DFT results

PET-OMAD-S (machine-learned potential) predicts that ZrWSi2 (Pmmm, #47) has a lowest zone-center optical phonon frequency (negative if imaginary) of -152.5 cm^-1.
PBE0 predicts that CaFeOS (Cmc2_1, #36) (at 2 GPa) has a magnetic moment per atom of 0.00 μ_B/atom.